{"compound": "H-passivated Si(001)-2×1", "system": "band of the Ge-H stretch of GeH bonded to three Si (one mode per cell) at the reacting site before the step BH3(g) + H* → BH2* + H2(g) (at a surface Ge atom next to Si), in-plane cell area of 2.4 nm²", "method": "r2SCAN+rVV10", "harm. freq. [cm^-1]": 2071, "Morse-corrected vibrational frequency [cm^-1]": 1991, "harmonic band position after H → D exchange [cm^-1]": 1474}